DFT results

According to HISS, Sc_Ga-P_N in wurtzite GaN (net spin 1 μB at charge +1 and 0 μB at charge 0) (remark: the pair isn't bound at some charges; such values missed their lab check) has a vertical PL energy, conduction band electron captured by the defect at q = +1 of 2.83 eV and an E_abs for hole photoemission to the valence band from q = +1 (vertical) of 1.23 eV.
At the r²SCAN on rescaled PBEsol geometries level, a free-standing 0.56 nm diameter [111] nanowire of Ni [Fm-3m] (14 atoms per repeat) (remark: this method missed its lab check on elements' work functions) shows an electron work function of 4.09 eV.
According to DFT-r2SCAN, an In atom (bonded to 5 O; to 6 O without the defect; 2.25 Å from the defect) at an O vacancy (charge +2; the missing O was bonded to 2 In and 1 Ga; nearest metals Ga at 2.1 Å, In at 2.2 Å, In at 2.3 Å, In at 3.2 Å and Zn at 3.3 Å) in amorphous multicomponent oxide with In, Ga and Zn cations in a mole ratio of 3:1:1 (remark: such values missed their lab check, which had only other elements; a learned potential made the glass; includes a lasting rearrangement of the glass) has a ¹¹⁵In C_Q of -185 MHz and an asymmetry parameter η of the electric field gradient tensor of 0.72.
According to r²SCAN+rVV10//rev-vdW-DF2, the elementary step CHNH* → CNH* + H* on the Al/Cu-terminated θ-CuAl₂(101) surface (remark: not checked against measurements) has a ΔE_rxn (species adsorbed separately) of 0.58 eV.
According to B3LYP-D4/C-PCM, the second transition state in the aqueous cleavage of the Si-C bond of SiF3-CH2CH2SiH3 (a cluster model of SiC or SiCO) by HF (3 further explicit waters, etchant at 1 mol/L, associative path; at this point: Si-O forms, Si-C breaks and 2 H transfers) has an internuclear distance of the scissile Si–C bond to the leaving group of 2.052 Å, a magnitude of the imaginary frequency ν‡ of 1156 1/cm, an internuclear distance of the nascent Si–O bond of 2.970 Å and an angle between the forming bond and the leaving-group bond of 60 °.
At the r²SCAN with HSE06 band edges level, a vanadium dopant on a scandium site in ScAl₇N₈ [No. 8] (an ordered alloy, with the pure elements as reservoirs) (remark: not checked against measurements) shows a formation energy ΔEf with the Fermi level at the center of the bandgap of 1.59 eV and a defect charge state q (EF at midgap) of 1 e.
At the DFT-r2SCAN level, a Zn atom (bonded to 5 O; to 4 O without the defect; 2.47 Å from the defect) at interstitial H (charge -1; as a hydroxyl; nearest metals In at 2.4 Å, Zn at 2.5 Å, In at 2.7 Å, In at 2.9 Å and In at 2.9 Å) in amorphous In-Zn-O with In:Zn = 5:1 (remark: not checked against measurements; a learned potential made the glass; it may ionize in a larger cell; metals trap two of the electrons, and in HSE06 such forms are almost never as stable as charge +1; without the cell's charged background, about 0.2 eV higher per unit of positive charge; with the core hole its sign may differ) shows a Zn 1s XPS binding energy shift (initial-state approximation) referenced to the mean of all Zn sites in the defect-free film of -0.01 eV and a Zn 1s binding energy shift without final-state effects, relative to the same atom in the absence of the defect of -0.04 eV.
At the r²SCAN ΔSCF on r²SCAN+rVV10 geometries level, a surface Hf atom (bonded to 6 O, and to N of the adsorbate; 1.5 Å below the adsorbate-free surface's top heavy atom; one of 2 alike) beside intact adsorbed W(NtBu)2(NMe2)2 on hydroxylated monoclinic HfO₂(1̄11) surface (2.3 terminal OH/nm², 2.3 bridging OH/nm²) (coverage 0.57 per nm²) (remark: its lab check passed, but had no case like this; at best metastable, as a reacted form is lower; less sure for a transition metal in a compound) shows a Hf 4f7/2 binding energy shift relative to the substrate peak of -0.06 eV, an initial-state part of BE(Hf 4f7/2) − BE(substrate Hf 4f7/2) of -0.05 eV and a relaxation contribution to the Hf 4f7/2 chemical shift with respect to the substrate peak of -0.01 eV.
According to DFT-HSE06, an O vacancy with added 2 H near the interface of orthorhombic HfO2(100) on amorphous SiO2 (0.3 Å into the orthorhombic HfO2 from interface 1) (remark: one site in one model; not checked against measurements) has an Eb relative to 2 free H atoms (positive if bound), at fixed charge q = 0 of 4.87 eV and a binding energy (positive if bound) relative to 2 free H atoms (Fermi level at the CBM of orthorhombic HfO2) of 2.98 eV.
According to DFT-r2SCAN, an O-vacancy defect with NH added, near the a-HfO₂/a-InGa₃Zn₂O₈ heterointerface (0.7 Å into the amorphous InGa3Zn2O8 from interface 1) (remark: one site in one model; shallow levels aren't counted; the passivant doesn't stay bonded at the defect; the defect moves or rebonds away from this site; includes a wider rearrangement of the stack; a more oxidized form may be more stable) has an equilibrium charge state for EF = E_VBM of a-InGa₃Zn₂O₈ of 6 e.
According to r²SCAN+rVV10, the reaction Si-CH3 + CH3OH → Si-OCH3 + CH4 of one molecule with one Si-CH3 bond in amorphous Si₄₀C₄₄H₆₀ (SiC:H, [H] = 42 at.%) (at one 1.87 Å bond picked for a low transition state, with the attacked Si bonded to 1 H and 3 C, and the leaving C to 3 H and 1 Si at angles of 107°, 112° and 114° to the bond) (remark: the glass is a bond-switching model) has a ΔZPE of the pre-reaction complex (vs. free molecule + bare glass) of 0.07 eV, a ZPE(TS) − ZPE(free gas) − ZPE(empty glass) of -0.07 eV and a ZPE of products minus ZPE of reactants (free gas and empty glass as reactants, by-product removed to the gas phase) of -0.02 eV.
According to DFT-PBEsol, V_Y-Be_Y in bixbyite Y₂O₃ (in the lowest form on its migration path) (remark: the pair may not be bound; a rival form or path lies close; not checked against measurements) has an Ω_rel for q = -4 with EF at the valence-band maximum of 9.1 Å3 and a relaxation volume ΔV_rel of the -4 charge state, Fermi energy at the conduction band edge of -7.3 Å3.
According to DFT-r2SCAN, In at the Σ19 (116)[1-10] symmetric tilt grain boundary in bcc Mo (substituting on the most open Mo site, one solute atom per 0.61 nm²) (remark: this method missed its lab check) has a ΔE_seg (bulk Mo substitutional reference, negative = exothermic segregation) of -1.33 eV.
At the RPBE on rescaled r²SCAN geometries level, a free-standing 0.73 nm thick (110) film of Ta2Si [I4/mcm] (7 atomic layers, both faces Ta-terminated and cut 0.75 Å above the next Si layer) shows a g(EF), electronic density of states per atom at the Fermi level of 0.591 states/(eV atom).
At the DFT-r2SCAN level, the 10 non-hydroxyl O atoms (those within 4 Å of the defect) at interstitial H (charge +1; as a hydroxyl; nearest metals In at 2.5 Å, In at 2.6 Å, In at 2.6 Å, In at 2.8 Å and In at 3.1 Å) in amorphous multicomponent oxide with In, Ga and Zn cations in a mole ratio of 10:1:1 (remark: not checked against measurements; a learned potential made the glass; includes a lasting rearrangement of the glass; without the cell's charged background, about 0.2 eV higher per unit of positive charge) shows a mean O 1s ΔBE (initial state, same atoms, defective minus defect-free) of -0.02 eV.
At the DFT-r2SCAN level, V_Ag-In_Ag in Ag [No. 225] (in the lowest form on its migration path) (remark: a rival form or path lies close; the same calculation in PBEsol missed its lab check) shows a relaxation volume of -1.6 Å3.